LDA on r2SCAN+rVV10 geometries predicts that a free-standing (112)-oriented anatase TiO2 film (I41/amd, 6 cation layers thick) (1 O replaced by 2 F apiece on each surface per 29 Å² cell) (remark: not checked against measurements; these methods wrongly put other TiO2 phases below rutile) has an energy relative to the bulk rutile (P42/mnm) phase and free HF and H2O at 0 K of 13.9 meV per cation and a relative energy of the corresponding bulk phase (bulk rutile, P42/mnm, taken as zero) of -35.8 meV per cation.